Simulation summary

a search for surface states (r2SCAN) predicts that CaB2C6 (Fmm2) (remark: may differ on a face or cut of like energy) has a theoretical energy range of the band gap covered by surface states of 0.75 eV. a search for surface states (r2SCAN) predicts that BeGa2S4 (#121) (face: (1 0 2)) has a theoretical energy range of the band gap covered by surface states of 0.45 eV, a theoretical extent of occupied surface states into the band gap of 0.45 eV and a theoretical intrusion of empty surface bands into the bulk gap of 0.00 eV. a search for surface states (r2SCAN+rVV10) predicts that AgCuMgSiTe4 (#82) (face: (1 0 2)) has a theoretical energy range of the band gap covered by surface states of 0.47 eV, a theoretical extent of occupied surface states into the band gap of 0.00 eV and a theoretical intrusion of empty surface bands into the bulk gap of 0.47 eV. a search for surface states (r2SCAN) gives CuCdAlTe3 (#20) (remark: may differ on a face or cut of like energy) a theoretical energy range of the band gap covered by surface states of 0.00 eV, a theoretical extent of occupied surface states into the band gap of 0.00 eV and a theoretical intrusion of empty surface bands into the bulk gap of 0.00 eV.